First-principles data

Q: What does transition-state theory on r2SCAN+rVV10 give for the reaction O-H* + SiH2Me2 → O-SiHMe2* + H2 (first ligand exchange) on (101) surface of α-cristobalite SiO₂ with 4.9 Q³ silanols per nm² (A_cell = 1.63 nm²) (remark: this method missed its lab check on barriers)?
A: The log10 of the number of barrier crossings per second per free site from the gas at 1 Torr and 100 °C is -14.5, the log10 of the number of barrier crossings per second per free site from the gas at 1 Torr and 200 °C is -11.2, the log10 of the number of barrier crossings per second per free site from the gas at 1 Torr and 300 °C is -9.0, the log10 of the number of barrier crossings per second per free site from the gas at 1 Torr and 400 °C is -7.4, the base-10 logarithm of the forward reaction rate constant (s⁻¹) from the adsorbed complex at 100 °C is -8.3 and the base-10 logarithm of the forward reaction rate constant (s⁻¹) from the adsorbed complex at 200 °C is -4.0.

Task: estimate the transition-state theory on HSE06-D3(BJ)//r2SCAN+rVV10 result for the reaction SiH2Br2(g) → SiH2Br* + Br* (dissociative adsorption) at two bonded surface atoms (bare Ge and bare Ge) on otherwise hydrogen-covered germanium (110) surface (in-plane supercell area 1.36 nm²) (remark: r2SCAN+rVV10 missed its lab check on barriers).
Answer: log10 of the number of barrier crossings per second per free site from the gas at 1 Torr, 300 °C 2.9, log10 of the number of barrier crossings per second per free site from the gas at 1 Torr, 400 °C 2.5, log10 of the number of barrier crossings per second per free site from the gas at 1 Torr, 500 °C 2.3, log10 of the surface reaction rate constant in s⁻¹, starting from the adsorbed state, at 300 °C 9.6, log10 of the surface reaction rate constant in s⁻¹, starting from the adsorbed state, at 400 °C 10.0 and log10 of the surface reaction rate constant in s⁻¹, starting from the adsorbed state, at 500 °C 10.2